Calculated properties

| Formula | Case | Functional | Remark | Migration barrier of the interstitial H (along [-101]) [eV] | Migration barrier of the interstitial H (along [1-21]) [eV] |
|---|---|---|---|---|---|
| H diffusion along the Ir(111)/O-terminated α-quartz SiO2(0001) coincidence interface | 13:4 surface unit cells, twist angle 13.9°, in-plane strain in SiO2 of -0.4% and -0.4% | PBEsol | the same calculation in r2SCAN missed its lab check; an idealized interface | 0.81 | 0.81 |
| H diffusion along the coincidence interface of Cu(111) with Ti(0001) | matched at 4:3 surface cells, rotated by 30°, Ti strained by -0.6% and -0.6% | r²SCAN | this method missed its lab check; an idealized interface; the defect probably lies lower away from the interface | 0.38 | 0.38 |